Calculated properties

rutile TiO2 with 2 In for Ti and 1 O vacancy in 24 formula units, lowest arrangement found, stress-free, space group P1 by r2SCAN+rVV10 (remark: not checked against measurements; the rutile cell can't hold a distortion that may lower it) -> effective coordination number of In 6, largest displacement of In from its ideal site 0.05 Å, largest displacement of O from its ideal site 0.25 Å